Formula  System  Theory  Remark  NQCC C_Q for ¹⁷O [MHz]  Asymmetry η_Q of the quadrupole coupling tensor
amorphous oxide of In and Ga in the atomic ratio 3:1  O atom (neighbours Ga at 1.86 Å (which has 4 O), In at 2.16 Å (5 O), In at 2.26 Å (6 O); 2.71 Å from the defect) at an O vacancy holding one H (charge -1; as H on metal; the missing O was bonded to 2 In and 2 Ga; nearest metals Ga at 2.0 Å, In at 2.2 Å, In at 2.4 Å, Ga at 2.5 Å and Ga at 3.3 Å)  HSE06 on r2SCAN geometries  such values missed their lab check; a learned potential made the glass; it may ionize in a larger cell; metals trap two of the electrons, and in HSE06 such forms are almost never as stable as charge +1; includes a lasting rearrangement of the glass  4.09  0.19